Formula & System & Theory & Remark & Initial-state Ca 2p core-level binding energy shift relative to the pristine crystal for an atom 3.4 Å from the defect center [eV] & Initial-state F 1s core-level binding energy shift relative to the pristine crystal for an atom 3.7 Å from the defect center [eV] & Initial-state Ca 2p core-level binding-energy shift relative to the perfect crystal, averaged over 2 atoms 4.5 Å from the defect center [eV] & Initial-state F 1s core-level binding energy shift relative to the pristine crystal for an atom 5.7 Å from the defect center [eV] \\
\hline
alpha-CaF2 & F_i–O_F, defect charge of 0 & r²SCAN & such values missed their lab check, which had only other elements; the ground state's spin is unsure & 0.26 & -0.03 & -0.15 & 0.15 \\